{"formula": "hexagonal zinc metatitanate", "case": "(0001) face", "xc": "r2SCAN+rVV10", "semilocal EA [eV]": 3.11, "ionisation potential from a semi-local functional [eV]": 6.58}
{"formula": "monoclinic LaCoN3", "sg": "C2/m, No. 12", "case": "(001) face", "xc": "r2SCAN+rVV10", "remark": "about 1.4 eV less on a face of like energy", "semilocal EA [eV]": 4.06, "ionisation potential from a semi-local functional [eV]": 4.72}
{"formula": "trigonal Bi4GeSe7", "sg": "P-3m1, No. 164", "case": "(0001) face", "xc": "r2SCAN+rVV10", "semilocal EA [eV]": 4.99, "ionisation potential from a semi-local functional [eV]": 5.65}
{"formula": "CaGeO3", "sg": "P21/c", "case": "(100) surface", "xc": "r2SCAN", "semilocal EA [eV]": 2.88, "ionisation potential from a semi-local functional [eV]": 6.95}
{"formula": "monoclinic AgZnInTe3", "sg": "Cm, No. 8", "case": "(010) face", "xc": "r2SCAN+rVV10", "semilocal EA [eV]": 4.21, "ionisation potential from a semi-local functional [eV]": 4.89}
{"formula": "double perovskite Ba2ZnMoO6", "case": "(110) face", "xc": "r2SCAN+rVV10", "remark": "about 1.2 eV less on a face of like energy", "semilocal EA [eV]": 3.68, "ionisation potential from a semi-local functional [eV]": 6.22}
{"formula": "Ge2P2S6", "sg": "R-3", "case": "(0001) surface", "xc": "r2SCAN+rVV10", "semilocal EA [eV]": 4.27, "ionisation potential from a semi-local functional [eV]": 5.80}
{"formula": "monoclinic silver orthovanadate (Ag3VO4)", "sg": "C2/c, No. 15", "case": "(11-1) face", "xc": "r2SCAN", "remark": "about 0.6 eV less on a face of like energy", "semilocal EA [eV]": 4.57, "ionisation potential from a semi-local functional [eV]": 5.98}
{"formula": "K2U3Te4O18", "sg": "P-1", "case": "(100) surface", "xc": "r2SCAN+rVV10", "semilocal EA [eV]": 4.50, "ionisation potential from a semi-local functional [eV]": 6.70}
{"formula": "MgCd2Te3", "sg": "Cc", "case": "(010) surface", "xc": "r2SCAN+rVV10", "semilocal EA [eV]": 3.98, "ionisation potential from a semi-local functional [eV]": 5.77}
{"formula": "orthorhombic strontium germanate (SrGeO3)", "sg": "P212121, No. 19", "case": "(001) face", "xc": "r2SCAN", "semilocal EA [eV]": 1.98, "ionisation potential from a semi-local functional [eV]": 6.28}
{"formula": "orthorhombic InGa2N3", "sg": "Cmc21, No. 36", "case": "(100) face", "xc": "r2SCAN+rVV10", "remark": "from the mean of two faces 0.6 eV apart; about 0.6 eV more on a face of like energy", "semilocal EA [eV]": 4.14, "ionisation potential from a semi-local functional [eV]": 5.64}
{"formula": "monoclinic ordered K1.5Na0.5WO4", "sg": "C2/c, No. 15", "case": "(010) face", "xc": "r2SCAN+rVV10", "remark": "about 0.5 eV less on a face of like energy", "semilocal EA [eV]": 1.74, "ionisation potential from a semi-local functional [eV]": 7.31}
{"formula": "AgRhS2", "sg": "P21/m", "case": "(100) surface", "xc": "r2SCAN+rVV10", "semilocal EA [eV]": 4.90, "ionisation potential from a semi-local functional [eV]": 5.79}
{"formula": "LuYO2(O2)", "sg": "Cm", "case": "(010) surface", "xc": "r2SCAN", "remark": "a learned potential puts a cut that couldn't be used 0.50 J/m² lower", "semilocal EA [eV]": 0.42, "ionisation potential from a semi-local functional [eV]": 4.79}
{"formula": "monoclinic NaIn(SeO4)2", "sg": "C2/m, No. 12", "case": "(001) face", "xc": "r2SCAN+rVV10", "semilocal EA [eV]": 3.42, "ionisation potential from a semi-local functional [eV]": 6.68}